DFT results

crystal; symmetry; case; method; remark; energy of H2's fragments side by side in r2SCAN [eV]
(001)-oriented intermetallic YbPtInGa surface; Pnma, No. 62; -; r²SCAN; on (001), next to Ga, In and Yb; -0.44
lanthanum gold telluride (La6AuTe5); P-3m1, No. 164; (01-14)-oriented surface; r²SCAN; on (01−14), next to Au and La; -0.64
barium indium oxide (Ba12In3O4); Im-3, No. 204; (110)-oriented surface; r²SCAN; on the first side of (110), next to Ba and In; -1.14
gallium arsenide (Ga37As34); P3, No. 143; (10-10)-oriented surface; r²SCAN; on the second side of (10−10), next to As and Ga; -0.62
zirconium indium carbide (Zr5In4C4); P-3m1, No. 164; (0001)-oriented surface; r²SCAN; on (0001), nearest to In; 1.11
(110)-oriented intermetallic MgNiCuSn surface; F-43m, No. 216; -; r²SCAN; on (110), next to Cu, Mg and Ni; -0.49
lead tin telluride (Pb3SnTe4); Pm-3m, No. 221; (110)-oriented surface; r²SCAN; on (110), next to Pb, Sn and Te; 1.38
Ga4Sb3As; P-43m; (100) surface; r²SCAN; on (100), next to Ga; -0.52
rubidium tungsten oxide (RbW2O6); Pmma, No. 51; (100)-oriented surface; r²SCAN; on (100), next to Rb and W; -0.20
manganese scandium chromium oxide (Mn3Sc4Cr2O12); I4_1/amd, No. 141; (001)-oriented surface; r²SCAN; on (001), next to Mn; 1.57
barium tantalum oxide (Ba7Ta6O21); R-3m, No. 166; (0001)-oriented surface; r²SCAN; on (0001), next to O and Ta; 1.90
(001)-oriented intermetallic Rh7Au5Be10 surface; Amm2, No. 38; -; r²SCAN; on the RhAu side of (001), next to Au and Rh; -0.67
InRh12Sb10Se13; P1; (101) surface; r²SCAN; on the InSb2Se3 side of (101), next to In and Rh; -0.73
(01-11)-oriented intermetallic MgPt2Al2 surface; P-3m1, No. 164; -; r²SCAN; on (01−11), next to Pt; -0.40
(001)-oriented intermetallic Ti4PdZnGa10 surface; Pmmm, No. 47; -; r²SCAN; on the PdZn side of (001), next to Pd and Zn; 0.13
(001)-oriented KTi4GeO2Te2 surface; P4mm, No. 99; -; r²SCAN; on the K side of (001), nearest to Ge and K; 0.52
barium molybdenum oxide (BaMo6O12); R-3, No. 148; (0001)-oriented surface; r²SCAN; on (0001), next to Ba and Mo; 0.34
lithium vanadium oxide (LiV4O10); C2/m, No. 12; (001)-oriented surface; r²SCAN; on (001), next to O and V; 1.14
(0001)-oriented intermetallic MoGaAl surface; P3_212, No. 153; -; r²SCAN; on (0001), next to Al and Mo; -0.70
bismuth iridium selenide (BiIrSe); Pbca, No. 61; (001)-oriented surface; r²SCAN; on (001), next to Ir; -0.50
(111)-oriented intermetallic FePt2Cu surface; P4/mmm, No. 123; -; r²SCAN; on (111), next to Pt; -0.97
(111)-oriented Ni2GeSe surface; Pmma, No. 51; -; r²SCAN; on (111), next to Ge and Ni; -0.01
lithium magnesium oxide (Li4MgO3); Ibca, No. 73; (321)-oriented surface; r²SCAN; on (321), next to Mg and O; -0.08
(01-18)-oriented Dy2Mg2NiCuBi4 surface; R3m, No. 160; -; r²SCAN; on the second side of (01−18), next to Dy and Ni; -0.66